## ZnBeO2 [No. 122]
HSE results
calculated band gap: 4.7 eV

## Y2Pt3Al5 [No. 72]
r²SCAN results
elongation of the crystal's equilibrium form: 1.08
degree of flatness of the equilibrium particle shape: 1.06
surface area fraction of the dominant form on the equilibrium crystal shape: 23 %
Wulff-shape surface energy Σγ_hkl A_hkl/ΣA_hkl: 1.526 J/m2
energy of formation for a particle 5 nanometres in size: -0.860 eV/atom
sphericity Ψ of the equilibrium particle shape: 0.96

## AgBrF5 [P-1]
r2SCAN+D4 results
shear modulus of elasticity: 10 GPa
elastic modulus: 25 GPa

## K2Ti8O17 [No. 12]
r2SCAN+U results
net magnetic moment μ: 0.0 μB/atom

## (001) DyTiSi surface [No. 129]
r²SCAN results
surface energy: 0.8 J/m2

## HfNbB2 [No. 38]
r2SCAN+rVV10 results
heat of formation: -0.8 eV/atom

## ScZr2N3 [No. 71]
r2SCAN+rVV10 results
calculated band gap: 0.0 eV

## Sc4Ir7Ge6 [No. 229]
r²SCAN results
heat of formation: -0.9 eV/atom

## Lu2Ni2Al [Immm]
r²SCAN results
calculated band gap: 0.0 eV

## zincblende magnesium selenide, Fe incorporated on the Mg sublattice (Fe_Mg)
the study of a defect in HSE06 (with r2SCAN+rVV10's lattice and size correction) results
HSE06 donor ionization energy: 2.74 eV
HSE06 trap depth of the deepest defect level, relative to the nearest band edge: 0.92 eV

## Zr5CuSn3 [No. 193]
r2SCAN+rVV10 results
shear modulus of elasticity: 73 GPa
elastic modulus: 182 GPa

## boron carbide [No. 8]
G0W0 with the Wannier-Mott model (from r2SCAN) results
remark: with the binding by the Wannier-Mott model
lowest direct excitonic transition energy from G₀W₀ and the Bethe–Salpeter equation: 4.27 eV

## Na5GaGe2 [No. 11]
r²SCAN results
heat of formation: -0.2 eV/atom

## rutile TaO2 [P42/mnm], (101) surface
r²SCAN results
surface energy: 1.3 J/m2

## Ge3AsP2 [C2/m], scheme: MBD-FI, parts: layers
HSE06+MBD-FI results
E_exf (HSE06+MBD-FI): 16.4 meV/Å^2

## A15 Nb3Bi
r²SCAN results
average volume per atom: 19 Å^3/atom

## BaSrLuBiO6 [P21]
r²SCAN results
net magnetic moment μ: 0.0 μB/atom

## monoclinic tungsten trioxide [No. 14]
HSE results
calculated band gap: 3.2 eV
experiment: band gap = 2.7 eV

## ZrNi2Si3 [I4/mmm]
r²SCAN results
ρ: 5.82 g/cc
ΔE vs. competing phases: -11 meV per atom
cohesion energy: 5.54 eV/atom
DOS at E_F: 0.33 per eV per atom

## ScZr4N4 [No. 87]
r²SCAN results
heat of formation: -1.8 eV/atom

## Ta3Re [No. 225]
r²SCAN results
net magnetic moment μ: 0.0 μB/atom

## (0001) 211 MAX phase Hf2AlC surface
RPBE results
RPBE-calculated hydrogen adsorption energy ΔE_H*: -1.323 eV

## CaMo2O7 [No. 4], Ag incorporated on the Ca sublattice (Ag_Ca)
r2SCAN, against HSE06's band edges results
donor CTL below the CB minimum: 4.02 eV
acceptor ionization energy: 2.47 eV
trap depth of the deepest defect level, relative to the nearest band edge: 2.47 eV

## NiPdSi [P-62m]
GGA-PBEsol results
compression modulus: 213 GPa